We ran r²SCAN+rVV10 on Pd3Te4 (R-3m) and found that its bulk elastic modulus is 65 GPa.
We ran r²SCAN+rVV10 on C3H8Cl5N2NaO2Os (P-1) and found that its bulk elastic modulus is 17 GPa.
We ran r²SCAN on Ti (Fm-3m) and found that its elastic modulus c11 is 94.2 GPa, its elastic modulus c12 is 69.8 GPa and its elastic modulus c44 is 66.6 GPa.
We ran r²SCAN on BaSrPd2 (Pmc21) and found that its Pd–Pd nearest-neighbor distance is 2.81 Å, its shortest Sr–Pd distance is 3.20 Å and its shortest Ba–Pd distance is 3.26 Å.
When Ba2La4Sb3N2 (I4/mmm) is calculated with r²SCAN+rVV10, the real permittivity ε′ at 633 nm is 8.7 and the imaginary relative permittivity (2nk) at 633 nm is 5.6.
We ran r²SCAN+U on KBa4Np3O12 (R-3) and found that its mean net atomic charge of K from Bader analysis is 0.82 e, its mean net atomic charge of Ba from Bader analysis is 1.61 e, its mean net atomic charge of Np from Bader analysis is 2.63 e and its mean net atomic charge of O from Bader analysis is -1.26 e.
We ran r²SCAN on SrBeTh2N4 (Cmcm) and found that its formation energy relative to the convex hull is 56 meV/atom, its cohesive energy is 6.09 eV/atom, its theoretical density is 7.94 g cm⁻³ and its formation energy per atom including spin-orbit coupling is -1.516 eV/atom.
When YZn4Ga3 (P4/mmm) is calculated with r²SCAN, the average QTAIM atomic volume of Y is 16.9 Å3, the average QTAIM atomic volume of Zn is 16.4 Å3 and the average QTAIM atomic volume of Ga is 19.4 Å3.
When AgHg2InBr4 (P1) is calculated with r²SCAN+rVV10, the formation energy relative to the convex hull is 97 meV/atom, the cohesive energy is 2.18 eV/atom, the theoretical density is 6.23 g cm⁻³ and the formation energy per atom including spin-orbit coupling is -0.512 eV/atom.
We ran r²SCAN+rVV10 on K2Sc2UTe6 (C2/m) and found that its Te 5s electron count per atom (filled states) is 1.7, its tellurium 5s band centre (filled states only, valence band top at zero) is -10.53 eV, its Te 5p electron count per atom (filled states) is 4.7 and its tellurium 5p band centre (filled states only, valence band top at zero) is -2.12 eV.
When AgTa2O6 (C2/m) is calculated with r²SCAN, the cell volume per atom is 13 Å^3/atom.
When Ba2Ga3Sn (Fmmm) is calculated with r²SCAN, the reflection dip wavelength λ_dip is 520 nm and the reflectance R(λ_dip) is 37 %.
We ran r²SCAN+rVV10 on Bi4GeTe6S (P-3m1) and found that its conduction-band effective mass is 0.45 m_e.
When KWCl6 (C2/c) is calculated with r²SCAN+U+rVV10, the conduction-band effective mass is 8.10 m_e.
We ran r²SCAN on Hf4SiC2As (P-6m2) and found that its mean net atomic charge of Hf from Bader analysis is 1.78 e, its mean net atomic charge of Si from Bader analysis is -1.25 e, its mean net atomic charge of C from Bader analysis is -2.21 e and its mean net atomic charge of As from Bader analysis is -1.44 e.
We ran r²SCAN + spin-orbit coupling on SnSi2As4 (P-42m) and found that its valence-band spin-splitting energy is 2 meV and its conduction band spin-splitting energy is 0.00 meV.
When Ba2Al3Si2 (C2/m) is calculated with r²SCAN, the electric field gradient Vzz at Ba is -3.38 ×10²¹ V/m², the ηQ(Ba) is 0.58, the magnitude of the Ba quadrupole coupling constant is 19.3 MHz, the Ba NQR frequency ν_NQR (highest line) is 10.2 MHz, the electric field gradient Vzz at Si is -1.96 ×10²¹ V/m² and the ηQ(Si) is 0.63.
When CdC2O2N2H6I2 (P-1) is calculated with r²SCAN+rVV10, the me* (DOS) is 2.8 m_e, the 300 K effective density of conduction-band states NC is 1.2e+20 per cm³, the energy of the next conduction band above the lowest one is 0.48 eV, the hole effective mass is 0.92 m_e, the hole DOS effective mass is 5.5 m_e and the effective density of states for holes at T = 300 K is 3.2e+20 per cm³.
We ran r²SCAN on cubic perovskite CsHgF3 and found that its conduction-band effective mass is 0.36 m_e.
When Y2FeCuC (P4/mmm) is calculated with r²SCAN, the resistivity × MFP, worst axis is 25.8 ×10⁻¹⁶ Ω m².
We ran r²SCAN+rVV10 on GeH2SI2 (Cmc21) and found that its cell volume per atom is 29 Å^3/atom.
When Ca2CoIr2 (Immm) is calculated with r²SCAN, the resistivity × MFP, worst axis is 95.5 ×10⁻¹⁶ Ω m².
When Fe3Rh2Pd (P4/mmm) is calculated with r²SCAN, the reflection dip wavelength λ_dip is 540 nm and the reflectance R(λ_dip) is 55 %.
When Sr2PtZn3 (Fmmm) is calculated with r²SCAN, the formation energy per atom is -0.5 eV/atom.
We ran r²SCAN on SrCu2Ga2 (I4/mmm) and found that its ε2^inter(0.5 eV) is 36, its ε2^inter(0.75 eV) is 32, its ε2^inter(1 eV) is 28, its ε2^inter(1.25 eV) is 31, its ε2^inter(1.5 eV) is 35 and its ε2^inter(2 eV) is 13.
We ran r²SCAN+rVV10 on Na2PaSe3 (C2/m) and found that its cell volume per atom is 26 Å^3/atom.
When YHf4Rh5 (P4/mmm) is calculated with r²SCAN, the formation energy per atom is -0.9 eV/atom.
We ran r²SCAN on Rb2Ga2Sb2O7 (P-3m1) and found that its mean net atomic charge of Rb from Bader analysis is 0.87 e, its mean net atomic charge of Ga from Bader analysis is 1.96 e, its mean net atomic charge of Sb from Bader analysis is 1.83 e and its mean net atomic charge of O from Bader analysis is -1.33 e.
When Ba2AuZn3Ge4 (P-4m2) is calculated with r²SCAN (remark: metallic, and in good metals electrons carry most of the heat), the ratio of bulk modulus to shear modulus is 1.82, the longitudinal sound velocity is 3.88 km/s, the speed of sound (transverse waves) is 2.18 km/s, the average sound velocity is 2.43 km/s, the Debye temperature is 258 K and the minimum lattice thermal conductivity is 0.59 W m⁻¹ K⁻¹.
When Pd2SbTe2 (P63/mmc) is calculated with r²SCAN+rVV10, the real permittivity ε′ at 633 nm is -7.8 and the imaginary relative permittivity (2nk) at 633 nm is 21.
We ran r²SCAN on Ir4PtAl5 (P4/mmm) and found that its formation energy per atom is -1.0 eV/atom.
When Pd2Pt5P2 (P-1) is calculated with r²SCAN, the electronic density of states at the Fermi level N(EF) is 0.48 per eV per atom.